{"compound": "pre-reaction complex of the gas-phase ligand exchange SnH2(CH3)2 + BH3 → SnH3(CH3) + BH2CH3", "system": "spin multiplicity 1", "method": "PW6B95-D3(BJ)//ωB97X-D3(BJ)", "remark": "not checked against measurements", "enthalpy at 298 K relative to the separated reactants [kJ/mol]": -76.9}
{"compound": "the reactant complex of the gas-phase ligand exchange Sc(Me-amd)Cp2 + AlH3 → ScH(Me-amd)Cp + AlH2Cp", "system": "singlet; Me-amd: N,N'-dimethylacetamidinate", "method": "ωB97M-V//ωB97X-D3(BJ)", "remark": "not checked against measurements", "enthalpy at 298 K relative to the separated reactants [kJ/mol]": -152.3}
{"compound": "product complex of the gas-phase protonolysis V(N(CH3)2)4 + N2H4 → V(N(CH3)2)3(NH2NH) + HN(CH3)2", "system": "S = 1/2", "method": "PW6B95-D3(BJ)//ωB97X-D3(BJ)", "remark": "not checked against measurements", "enthalpy at 298 K relative to the separated reactants [kJ/mol]": -28.7}
{"compound": "reactant complex of the gas-phase abstraction Al(CH3CH(CH3)O)(CH3)2 + Cl → Al(CH3C(CH3)O)(CH3)2 + HCl", "system": "S = 1/2", "method": "ωB97M-V//ωB97X-D3(BJ)", "remark": "not checked against measurements", "enthalpy at 298 K relative to the separated reactants [kJ/mol]": -188.1}
{"compound": "the reactant complex of the gas-phase ligand exchange RuH2Cl2 + AlH3 → RuH3Cl + AlH2Cl", "system": "triplet", "method": "PBE0-D3(BJ)//ωB97X-D3(BJ)", "remark": "not checked against measurements", "enthalpy at 298 K relative to the separated reactants [kJ/mol]": -91.8}
{"compound": "product complex of the gas-phase protolysis NbCp(CO)4 + HCl → NbCl(CO)4 + CpH", "system": "spin multiplicity 1", "method": "PBE0-D3(BJ)//ωB97X-D3(BJ)", "remark": "not checked against measurements", "enthalpy at 298 K relative to the separated reactants [kJ/mol]": 80.3}
{"compound": "the reactant complex of the gas-phase abstraction Pt(CH3)2(cod) + NH2 → Pt(CH2)(CH3)(cod) + NH3", "system": "doublet; cod: 1,5-cyclooctadiene", "method": "ωB97M-V//ωB97X-D3(BJ)", "remark": "not checked against measurements", "enthalpy at 298 K relative to the separated reactants [kJ/mol]": -34.0}
{"compound": "intermediate along the protonolysis pathway Pt(CH3O)F5(g) + CH3OH(g) → Pt(CH3O)2F4(g) + HF(g)", "system": "triplet, whose only reacting bonds are the old Pt-F and the new H-F", "method": "r²SCAN-D4//ωB97X-D3(BJ)", "remark": "not checked against measurements; a species has a lower, rearranged form; strong spin-orbit coupling is left out", "enthalpy at 298 K relative to the separated reactants [kJ/mol]": 3.8}
{"compound": "pre-reaction complex of the gas-phase ligand exchange TiHF3 + BH3 → TiH2F2 + BH2F", "system": "spin multiplicity 1", "method": "PBE0-D3(BJ)//ωB97X-D3(BJ)", "remark": "not checked against measurements", "enthalpy at 298 K relative to the separated reactants [kJ/mol]": -186.4}
{"compound": "pre-reaction complex of the gas-phase ligand exchange MoCl5 + Al(C2H5)3 → Mo(C2H5)Cl4 + Al(C2H5)2Cl", "system": "S = 1/2", "method": "ωB97M-V//ωB97X-D3(BJ)", "remark": "not checked against measurements", "enthalpy at 298 K relative to the separated reactants [kJ/mol]": -40.6}
{"compound": "pre-reaction complex of the gas-phase ligand exchange NbH2F3 + AlH3 → NbH3F2 + AlH2F", "system": "spin multiplicity 1", "method": "PW6B95-D3(BJ)//ωB97X-D3(BJ)", "remark": "not checked against measurements", "enthalpy at 298 K relative to the separated reactants [kJ/mol]": -134.5}
{"compound": "MoCl5···SiHCl reactant complex on the gas-phase insertion pathway to Mo(SiHCl2)Cl4", "system": "S = 1/2", "method": "PBE0-D3(BJ)//ωB97X-D3(BJ)", "remark": "not checked against measurements", "enthalpy at 298 K relative to the separated reactants [kJ/mol]": -138.3}
{"compound": "the product complex of the gas-phase protolysis Co(EtCp)2 + CH3OH → Co(CH3O)(EtCp) + EtCpH", "system": "doublet; EtCpH: 1-ethylcyclopentadiene", "method": "ωB97M-V//ωB97X-D3(BJ)", "remark": "not checked against measurements", "enthalpy at 298 K relative to the separated reactants [kJ/mol]": 51.2}
{"compound": "gas-phase adduct of WO(NH2)3F with NH3 preceding protonolysis to WO(NH2)4 and HF", "system": "spin multiplicity 1", "method": "PW6B95-D3(BJ)//ωB97X-D3(BJ)", "remark": "not checked against measurements", "enthalpy at 298 K relative to the separated reactants [kJ/mol]": -21.8}
{"compound": "pre-reaction complex of the gas-phase ligand exchange TaH3I2 + AlH3 → TaH4I + AlH2I", "system": "spin multiplicity 1", "method": "r²SCAN-D4//ωB97X-D3(BJ)", "remark": "not checked against measurements", "enthalpy at 298 K relative to the separated reactants [kJ/mol]": -191.1}
{"compound": "the product complex of the gas-phase ligand exchange PtCl2(CO)2 + Al(C2H5)3 → Pt(C2H5)Cl(CO)2 + Al(C2H5)2Cl", "system": "singlet", "method": "r²SCAN-D4//ωB97X-D3(BJ)", "remark": "not checked against measurements", "enthalpy at 298 K relative to the separated reactants [kJ/mol]": -196.0}